Compound & Case & Method & Remark & Result \\
\hline
HfSi/Si(001) interface, with Sb segregated at the interface & - & DFT-r2SCAN & - & interface energy E$_{int}$ 1.83 J/m² \\
NiGe(001) covered by FeNi$_{3}$(100) & - & r²SCAN+rVV10 & - & ideal work of separation (W$_{sep}$) 3.70 J/m²; smallest cross-interface atomic separation 2.28 Å; V$_{CPD}$ 0.23 eV \\
ZrRu/3C-SiC(110) interface & - & DFT-r2SCAN & - & interface energy E$_{int}$ 1.75 J/m² \\
P6/mmm YSi2(10-10) on Pm-3m ScF3(100) & - & r²SCAN+rVV10 with HSE06 band edges & this method failed a lab check: a barrier's change between two metals on one substrate & n-type Schottky barrier height 2.33 eV; p-type Schottky barrier height 6.47 eV \\
Nb$_{3}$Au/4H-SiC(000$\bar{1}$) interface & - & r²SCAN with HSE06 band edges & this method failed its lab check & n-type Schottky barrier height 1.27 eV; p-type Schottky barrier height 1.87 eV \\
amorphous Tb0.8La0.2O1.5 on GaN & - & DFT-r2SCAN & a learned potential made the glass & ρ (insulator) 7.427 g/cm³; insulator's high-frequency relative permittivity ε$_{∞}$ 3.920 \\
Si$_{3}$Ge/Zr$_{0.2}$Ti$_{0.8}$O$_{2}$ interface & - & dielectric-dependent PBE0 & a learned potential made the glass; this method failed its lab check & computed electronic band gap of the insulating layer 4.780 eV \\
Pm-3m HoHg(110) on R-3m GaGeTe(0001) & - & r²SCAN+rVV10 & - & smallest cross-interface atomic separation 3.07 Å; interface dipole potential -0.25 eV \\
Sr$_{2}$Ge(001) covered by PtS(112) & - & r²SCAN+rVV10 & - & ideal work of separation (W$_{sep}$) 2.17 J/m²; smallest cross-interface atomic separation 2.49 Å; interface dipole potential 2.83 eV \\
film of TiW(110) [bcc (110)] on CdZnTe$_{2}$(100) [zincblende (110)] & - & r²SCAN+rVV10 with HSE06 band edges & this method failed a lab check: a barrier's change between two metals on one substrate & n-type Schottky barrier height 0.05 eV; p-type Schottky barrier height 1.48 eV \\
HfB2 on GaSb(110) & - & DFT-r2SCAN & - & interface energy E$_{int}$ 2.05 J/m² \\
film of Y$_{3}$Ge$_{4}$(001) on Mg$_{2}$Ge(111) & - & r²SCAN+rVV10 with HSE06 band edges & this method failed a lab check: a barrier's change between two metals on one substrate & n-type Schottky barrier height 0.21 eV; p-type Schottky barrier height 0.21 eV \\
Nb$_{5}$Si$_{3}$/SiGe(001) interface & - & r²SCAN with HSE06 band edges & - & n-type Schottky barrier height 0.47 eV; p-type Schottky barrier height 0.57 eV \\
In impurity on the Ga site at the Pt(311)/GaN(10$\bar{1}$0) interface & 2.02×10¹⁴ per cm² & DFT-HSE06 & an idealized interface; the same calculation in r2SCAN failed its lab check on Si and Ge & energy difference ΔE (Ga site in the bulk-like region of GaN minus main interfacial site) 0.79 eV; ΔE vs. main interface site (Ga site, 3rd atomic layer of GaN) 0.66 eV; energy on the Ga site in the first atomic layer of GaN relative to the main interface site -0.02 eV \\
amorphous Ta0.8Y0.2O1.4N0.6 on GaN & - & dielectric-dependent PBE0 & a learned potential made the glass & computed electronic band gap of the insulating layer 3.987 eV \\
4H-SiC/Hf$_{0.7}$Mg$_{0.3}$O$_{1.7}$ interface & - & dielectric-dependent PBE0 & a learned potential made the glass & computed electronic band gap of the insulating layer 6.089 eV \\